| crystal | space group | case | theory | result |
|---|---|---|---|---|
| NbPtSi | Pnma | - | HSE06 | density of states N(E) averaged over approximately EF ± 0.4 eV 0.402 states/eV per atom |
| Ti3Rh2NiGaAl2 | Amm2 | neutral Rh vacancy, 27-atom cell | r2SCAN+rVV10 | density of states N(E) averaged over approximately EF ± 0.4 eV 0.604 states/eV per atom |
| FeCa6N5 | P63/mcm, #193 | neutral N self-interstitial (N_{i}), simulation box of 24 atoms | HSE06 | density of states N(E) averaged over approximately EF ± 0.4 eV 0.137 states/eV per atom; spin polarization near EF 99.99 %; total spin magnetic moment of the cell 5 μB; largest on-site spin moment 2.198 μB |
| Zn2NiRh | P4/mmm, #123 | neutral Ni-on-Zn antisite (Ni_{Zn}), simulation box of 32 atoms | PBEsol | density of states N(E) averaged over approximately EF ± 0.4 eV 0.598 states/eV per atom; spin polarization near EF -6.57 %; total spin magnetic moment of the cell 0.648 μB; largest on-site spin moment 0.319 μB |